Calculations on the Zn_Ga–Si_Ga center in monoclinic Ga2O3 (ground-state configuration in each charge state) with HSE06 (remark: the supercell may bias an open shell's anisotropy; not checked against measurements) yield a change in charged-state formation energy at E_F = VBM, q = +1, hydrostatic ΔV/V = -1.5% of -10 meV, a change in charged-state formation energy at E_F = VBM, q = +1, hydrostatic ΔV/V = +1.5% of 6 meV, a change in defect formation energy at -2% biaxial strain in the (001) plane for charge state +1, with the Fermi level at the VBM of 65 meV, a change in defect formation energy at +2% biaxial strain in the (001) plane for charge state +1, with the Fermi level at the VBM of -10 meV, a strain-induced shift in formation energy for charge state q = +1 with E_F at the valence band maximum, uniaxial stress along [100], ε = -1% of 37 meV and a strain-induced shift in formation energy for charge state q = +1 with E_F at the valence band maximum, uniaxial stress along [100], ε = +1% of -38 meV. With HSE06, we obtain for the W_Hf–Sc_Hf center in ordered Hf0.5Zr0.5O2 in Pc (atomically ordered alloy, global-minimum geometry for each charge state q) (remark: the supercell may bias an open shell's anisotropy; not checked against measurements) a formation energy change ΔE_form of the defect in charge state 0 for a -1.5% hydrostatic change in cell volume of -87 meV, a formation energy change ΔE_form of the defect in charge state 0 for a +1.5% hydrostatic change in cell volume of 74 meV, a formation enthalpy change of the defect in charge state 0 with -2% equibiaxial strain in the (001) plane of -199 meV, a ΔE^f (q = 0, σ ∥ [100], ε = -1%) of -28 meV and a ΔE^f (q = 0, σ ∥ [100], ε = +1%) of 18 meV. With HSE06, we obtain for the H_i–Ca_Al center in alpha-Al2O3 (ground-state configuration in each charge state) (remark: the supercell may bias an open shell's anisotropy; not checked against measurements) a change in charged-state formation energy at E_F = VBM, q = +1, hydrostatic ΔV/V = -1.5% of 349 meV, a change in charged-state formation energy at E_F = VBM, q = +1, hydrostatic ΔV/V = +1.5% of -347 meV, a change in defect formation energy at -2% biaxial strain in the (001) plane for charge state +1, with the Fermi level at the VBM of 857 meV, a change in defect formation energy at +2% biaxial strain in the (001) plane for charge state +1, with the Fermi level at the VBM of -638 meV, a strain-induced shift in formation energy for the lowest-energy defect orientation, uniaxial stress along [100], -1% strain, q = +1, E_F = E_VBM of 103 meV and a strain-induced shift in formation energy for the lowest-energy defect orientation, uniaxial stress along [100], +1% strain, q = +1, E_F = E_VBM of -149 meV. With HSE06, we obtain for the Ta_Hf–C_O center in polar orthorhombic HfO2 in Pca2_1 (ground-state configuration in each charge state) (remark: not checked against measurements) a change in charged-state formation energy at E_F = VBM, q = -3, hydrostatic ΔV/V = -1.5% of 216 meV, a change in charged-state formation energy at E_F = VBM, q = -3, hydrostatic ΔV/V = +1.5% of -208 meV, a change in defect formation energy at -2% biaxial strain in the (001) plane for charge state -3, with the Fermi level at the VBM of 97 meV, a change in defect formation energy at +2% biaxial strain in the (001) plane for charge state -3, with the Fermi level at the VBM of -264 meV, a strain-induced shift in formation energy for charge state q = -3 with E_F at the valence band maximum, uniaxial stress along [100], ε = -1% of 1 meV and a strain-induced shift in formation energy for charge state q = -3 with E_F at the valence band maximum, uniaxial stress along [100], ε = +1% of -12 meV. Calculations on C on Si's site next to interstitial C in 4H-SiC in P63mc (in its lowest form at each charge) with HSE06 (remark: not checked against measurements) yield a change in charged-state formation energy at E_F = VBM, q = +2, hydrostatic ΔV/V = -1.5% of 6 meV, a change in charged-state formation energy at E_F = VBM, q = +2, hydrostatic ΔV/V = +1.5% of -6 meV, a change in defect formation energy at -2% biaxial strain in the (001) plane for charge state +2, with the Fermi level at the VBM of 147 meV, a change in defect formation energy at +2% biaxial strain in the (001) plane for charge state +2, with the Fermi level at the VBM of 135 meV, a strain-induced shift in formation energy for the lowest-energy defect orientation, uniaxial stress along [100], -1% strain, q = +2, E_F = E_VBM of -15 meV and a strain-induced shift in formation energy for the lowest-energy defect orientation, uniaxial stress along [100], +1% strain, q = +2, E_F = E_VBM of -12 meV. With HSE06, we obtain for the S_O–Ga_Si center in α-quartz SiO2 (ground-state configuration in each charge state) (remark: the supercell may bias an open shell's anisotropy; not checked against measurements) a formation energy change ΔE_form of the defect in charge state 0 for a -1.5% hydrostatic change in cell volume of 71 meV, a formation energy change ΔE_form of the defect in charge state 0 for a +1.5% hydrostatic change in cell volume of -66 meV, a formation enthalpy change of the defect in charge state 0 with -2% equibiaxial strain in the (001) plane of 196 meV, a formation enthalpy change of the defect in charge state 0 with +2% equibiaxial strain in the (001) plane of -168 meV, a ΔE_form (-1% strain, uniaxial stress ∥ [100], q = 0, most stable orientation) of 11 meV and a ΔE_form (+1% strain, uniaxial stress ∥ [100], q = 0, most stable orientation) of -78 meV.